Computed values

DFT-r2SCAN run on intermetallic CoPd2Al3 (P-3m1, No. 164) finished: mass per unit volume = 7.340 g cm⁻³, mean nearest-neighbor separation = 2.530 angstrom, unit cell dimension a = 4.214 angstrom, length of lattice vector c = 5.189 angstrom, average bond length from Pd to its 8 closest atoms = 2.593 angstrom, average bond length from Co to its 8 closest atoms = 2.570 angstrom
DFT-PBEsol run on Mg2Hg2STe3 (R3m) finished: mass per unit volume = 5.715 g cm⁻³, mean nearest-neighbor separation = 2.672 angstrom, unit cell dimension a = 4.479 angstrom, length of lattice vector c = 43.39 angstrom, mean distance d_avg of the 4 nearest atoms from the Mg site = 2.722 angstrom
DFT-r2SCAN run on intermetallic ScNbCr4 (F-43m, No. 216) finished: mass per unit volume = 6.782 g cm⁻³, mean nearest-neighbor separation = 2.605 angstrom, unit cell dimension a = 6.971 angstrom, mean distance d_avg of the 16 nearest atoms from the Sc site = 2.922 angstrom
DFT-r2SCAN run on MgSb4O8 (P-1, No. 2) finished: mass per unit volume = 5.660 g cm⁻³, mean nearest-neighbor separation = 2.037 angstrom, unit cell dimension a = 6.031 angstrom, b-axis lattice constant = 6.047 angstrom, length of lattice vector c = 6.491 angstrom, mean distance d_avg of the 6 nearest atoms from the Sb site = 2.288 angstrom
DFT-HSE06 run on ordered CdS0.2Se0.8 (I-4, No. 82) finished: mass per unit volume = 5.349 g cm⁻³, mean nearest-neighbor separation = 2.607 angstrom, unit cell dimension a = 9.630 angstrom, length of lattice vector c = 6.092 angstrom, average bond length from Se to its 4 closest atoms = 2.658 angstrom
DFT-r2SCAN run on Ta2SiP (P4mm, No. 99) finished: mass per unit volume = 11.24 g cm⁻³, mean nearest-neighbor separation = 2.591 angstrom, unit cell dimension a = 3.369 angstrom, length of lattice vector c = 5.478 angstrom, mean distance d_avg of the 14 nearest atoms from the Ta site = 2.940 angstrom
DFT-r2SCAN run on Cd3Hg2Se2Te3 (R3m) finished: mass per unit volume = 6.491 g cm⁻³, mean nearest-neighbor separation = 2.747 angstrom, unit cell dimension a = 4.528 angstrom, length of lattice vector c = 55.29 angstrom, mean distance d_avg of the 4 nearest atoms from the Hg site = 2.797 angstrom
DFT-r2SCAN run on Zr2NiGe (zirconium nickel germanide) (P2_1/m, No. 11) finished: mass per unit volume = 7.270 g cm⁻³, mean nearest-neighbor separation = 2.562 angstrom, unit cell dimension a = 5.407 angstrom, b-axis lattice constant = 3.738 angstrom, length of lattice vector c = 7.587 angstrom, cell angle beta (conventional cell) = 110.8 deg
r2SCAN+rVV10 run on Sn3CdO4 (tin cadmium oxide) (Amm2, No. 38) finished: mass per unit volume = 6.599 g cm⁻³, mean nearest-neighbor separation = 2.163 angstrom, unit cell dimension a = 3.864 angstrom, b-axis lattice constant = 7.466 angstrom, length of lattice vector c = 9.291 angstrom, mean distance d_avg of the 4 nearest atoms from the Cd site = 2.257 angstrom
DFT-r2SCAN run on Zr2Pt2GaAs (zirconium platinum gallium arsenide) (I-42d, No. 122) finished: mass per unit volume = 10.07 g cm⁻³, mean nearest-neighbor separation = 2.657 angstrom, unit cell dimension a = 6.172 angstrom, length of lattice vector c = 12.42 angstrom, mean distance d_avg of the 4 nearest atoms from the As site = 2.680 angstrom
DFT-HSE06 run on AgBa2PO6 (I4/m, No. 87) finished: mass per unit volume = 6.575 g cm⁻³, mean nearest-neighbor separation = 1.962 angstrom, unit cell dimension a = 5.371 angstrom, length of lattice vector c = 8.921 angstrom, mean distance d_avg of the 6 nearest atoms from the P site = 1.752 angstrom
DFT-r2SCAN run on Ge4SnSe3Te2 (R3m, No. 160) finished: mass per unit volume = 5.699 g cm⁻³, mean nearest-neighbor separation = 2.749 angstrom, unit cell dimension a = 4.089 angstrom, length of lattice vector c = 54.41 angstrom, mean distance d_avg of the 6 nearest atoms from the Ge site = 2.977 angstrom
DFT-r2SCAN run on BaAu2SnS4 (barium gold tin sulfide) (I222, No. 23) finished: mass per unit volume = 6.030 g cm⁻³, mean nearest-neighbor separation = 2.460 angstrom, unit cell dimension a = 6.555 angstrom, b-axis lattice constant = 7.953 angstrom, length of lattice vector c = 8.222 angstrom, mean distance d_avg of the 2 nearest atoms from the S site = 2.378 angstrom [measured: BaAu2SnS4 (C2221): density 6.418 g/cm³ (X-ray density)]
DFT-r2SCAN run on MoCd4 (Im-3m) finished: mass per unit volume = 6.594 g cm⁻³, mean nearest-neighbor separation = 2.815 angstrom, unit cell dimension a = 6.501 angstrom, mean distance d_avg of the 2 nearest atoms from the Cd site = 2.815 angstrom
DFT-r2SCAN run on LiInSb (lithium indium antimonide) (P-3m1, No. 164) finished: mass per unit volume = 4.861 g cm⁻³, mean nearest-neighbor separation = 2.833 angstrom, unit cell dimension a = 4.552 angstrom, length of lattice vector c = 9.273 angstrom, mean distance d_avg of the 7 nearest atoms from the Sb site = 2.879 angstrom
DFT-r2SCAN run on intermetallic Ta6Zn2GaAl3 (C2, No. 5) finished: mass per unit volume = 11.64 g cm⁻³, mean nearest-neighbor separation = 2.626 angstrom, unit cell dimension a = 8.852 angstrom, b-axis lattice constant = 10.52 angstrom, length of lattice vector c = 5.118 angstrom, cell angle beta (conventional cell) = 125.1 deg